First-principles data

Task: estimate the harmonic transition-state theory on optB88-vdW//rev-vdW-DF2 result for the dissociation of surface-bound SiI₃OCH(CH₂N(CH₃)₂)(CH₃) into surface-bound 1-dimethylamino-2-propoxide (dmap) and SiI₃ on Ni/Si-terminated NiSi(010) (axes b < a < c) (dmap: 1-dimethylamino-2-propoxide) (remark: the same calculation in rev-vdW-DF2 missed its lab check on barriers; the surface itself rearranges; the path may rise further; it probably has a faster way to split; only an estimate, as no saddle converged).
Answer: log10 of the forward rate constant in s⁻¹ (200 °C) 11.3, log10 of the forward rate constant in s⁻¹ (300 °C) 11.6 and log10 of the forward rate constant in s⁻¹ (400 °C) 11.8

Task: estimate the HSE06 hybrid DFT result for F on C's site next to vanadium (V, which isn't a vacancy) on Si's site in 4H-SiC (P63mc) (in its lowest form at each charge) (remark: not checked against measurements).
Answer: relaxation volume (charge -1, Fermi level at the valence band top) 9.8 Å³, relaxation volume (charge -1, Fermi level at the conduction band bottom) 9.5 Å³, slope of the formation energy with tensile biaxial strain in the (001) plane (charge -1, Fermi level at the valence band top) 7 meV/%, slope of the formation energy with tensile strain under uniaxial stress along [100] (charge -1, Fermi level at the valence band top, minimum over orientations) -32 meV/% and slope of the formation energy with tensile strain under uniaxial stress along [100] (charge -1, Fermi level at the valence band top, maximum over orientations) 21 meV/%